{"formula": "BaVAs2O8", "sg": "C2/m", "case": "(100) surface, 4.1 Å film", "xc": "HSE12s", "highest spin magnetic moment among all atomic sites [Bohr magnetons]": 0.680}
{"formula": "In2Ge2O7", "sg": "Fd-3m", "case": "Re substituting for Ge, 1 in 8", "xc": "r2SCAN", "remark": "doubtful: differences from other cells or methods may come from unequal k-meshes, smearings or other settings", "highest spin magnetic moment among all atomic sites [Bohr magnetons]": 1.642}
{"formula": "triclinic MoNCl3", "sg": "P-1, #2", "case": "V_N^0 (site 2 of 2), 40-atom simulation cell", "xc": "rVV10", "remark": "doubtful: the result may have an error that comes from the set-up or the analysis", "highest spin magnetic moment among all atomic sites [Bohr magnetons]": 0.672}
{"formula": "cubic CaCu3Sn4O12", "sg": "Im-3, #204", "xc": "r²SCAN-L", "highest spin magnetic moment among all atomic sites [Bohr magnetons]": 0.616}
{"formula": "CoNiGeSi", "sg": "Pmm2", "case": "(110) surface, 4.4 Å film", "xc": "PBEsol", "remark": "doubtful: the cells may differ in a second way, such as a distortion that only some of them made, so their differences needn't come from the stated change", "highest spin magnetic moment among all atomic sites [Bohr magnetons]": 0.000}
{"formula": "PbBi3Fe3TiO12", "sg": "P1", "xc": "PBEsol", "remark": "not the ground state", "highest spin magnetic moment among all atomic sites [Bohr magnetons]": 3.669}
{"formula": "monoclinic Rb4NiO4(010) surface", "sg": "C2/m, #12", "case": "6.3 Å thick", "xc": "HSE06", "highest spin magnetic moment among all atomic sites [Bohr magnetons]": 1.184}
{"formula": "monoclinic Cu2MgZnP4O14", "sg": "C2, #5", "xc": "BEEF-vdW", "highest spin magnetic moment among all atomic sites [Bohr magnetons]": 0.667}
{"formula": "monoclinic Li2US3", "sg": "C2/m, #12", "xc": "AM05+U", "highest spin magnetic moment among all atomic sites [Bohr magnetons]": 2.142}
{"formula": "alpha-Cu3V2O8", "xc": "r2SCAN", "highest spin magnetic moment among all atomic sites [Bohr magnetons]": 0.687}
{"formula": "zircon-type EuCrO4(110) surface", "case": "5.2 Å thick", "xc": "PBEsol+SOC", "highest spin magnetic moment among all atomic sites [Bohr magnetons]": 6.344, "maximum magnitude of the site-projected orbital moment [Bohr magnetons]": 0.564}
{"formula": "orthorhombic La2CoO4", "sg": "Cmce, #64", "case": "S_O (6-fold site), 1 out of 16", "xc": "vdW-DF2", "highest spin magnetic moment among all atomic sites [Bohr magnetons]": 1.966}